DFT results

Formula & System & Method & Remark & E$_{seg}$ at the most stable site (reference: most stable site in bulk Mo, negative = bound) [eV] \\
\hline
bcc Mo Σ3(110) twist GB with Mn solute & areal solute density 1.19 atoms/nm² & DFT-PBEsol & the same calculation in r2SCAN missed its lab check & -0.14 \\